Calculated properties

Compound  Space group  Case  Method  Remark  Result
trigonal NiCuAgF6  No. 163  calculated at 300 K  r2SCAN+U  -  lattice thermal conductivity within one 100 nm grain (a) 2.8 W/(m K); lattice thermal conductivity within one 100 nm grain (b) 2.8 W/(m K); lattice thermal conductivity within one 100 nm grain (c) 1.4 W/(m K)
orthorhombic BaB2Se6  No. 64  -  r2SCAN + SOC  -  undoped conductivity over relaxation time (900 K) 2.2e-05 ×10¹⁸ per Ω m s
Ba2SrAg  P4mm  -  DFT (r2SCAN)  -  states at Fermi level 0.56 per eV per atom; unenhanced Sommerfeld coefficient 5.28 mJ/(mol K²)
monoclinic Zn4Ir  No. 15  193Ir Mössbauer spectrum  DFT (r2SCAN)  -  quadrupole splitting (Ir) 1.58 mm/s; field gradient Vzz (Ir) 9.26 ×10²¹ V/m²; field gradient's asymmetry (Ir) 0.83
orthorhombic AuCu6Ge2  No. 71  -  DFT (r2SCAN)  -  field gradient Vzz (Au) -14.6 ×10²¹ V/m²; field gradient's asymmetry (Au) 0.33; quadrupole coupling size (Au) 194 MHz; highest NQR line (Au) 98.5 MHz
trigonal WSeS  No. 164  -  HSE06 + SOC  -  undoped Seebeck coefficient with scattering by density of states (600 K) 593 μV/K
monoclinic BiAsSe3  No. 11  -  r2SCAN + SOC  The undoped crystal's own electrons and holes change the coefficient by 10 μV/K or more up to 10¹⁹ per cm³ at 600 K and up to 10²⁰ at 900 K, and the second set's often at heavier doping and lower temperature too. Those values hang on the gap, and on giving electrons and holes the same relaxation time. r2SCAN usually makes a gap too narrow. HSE06 gives these bands a gap of 0.67 eV  undoped Seebeck coefficient (900 K) 12 μV/K
trigonal Pu2N2Se  No. 164  -  DFT (r2SCAN)  -  field gradient Vzz (N) -0.70 ×10²¹ V/m²; field gradient's asymmetry (N) 0.28; quadrupole coupling size (N) 0.347 MHz; highest NQR line (N) 0.285 MHz; field gradient Vzz (Se) 5.61 ×10²¹ V/m²; field gradient's asymmetry (Se) 0.06